Task: estimate the transition-state theory on HSE06-D3(BJ)//r²SCAN+rVV10 with a ωB97M-V cluster correction result for the reaction SiH2Cl* + H* → SiH2* + HCl(g) (elimination from an adsorbed fragment; the group's Cl leaves with the other site's H) at two neighbouring atoms of a step's edge (Si-SiH2Cl and Si-H) on Si(001)-(2×1):H surface with SB steps of the nonrebonded type, bare only at the reaction site (4.73 nm² surface cell) (remark: not checked against measurements; a lower path may exist; the products lie above the transition state).
Answer: log10 of the rate constant of crossing the barrier in s⁻¹ (400 °C) -11.1, log10 of the rate constant of crossing the barrier in s⁻¹ (600 °C) -5.6, log10 of the rate constant of crossing the barrier in s⁻¹ (800 °C) -2.1 and log10 of the rate constant of crossing the barrier in s⁻¹ (1000 °C) 0.2